Calculations on Ga substituting for Ge in TiCoGe (Pnma) (1 in 8) with LDA yield a DOS near E_F (about ±0.4 eV) of 0.759 states/eV per atom. With vdW-DF3-opt2, we obtain for the (001) monoclinic Nb5In2 surface (#12) (film thickness 14.7 Å) a DOS near E_F (about ±0.2 eV) of 0.980 states/eV per atom.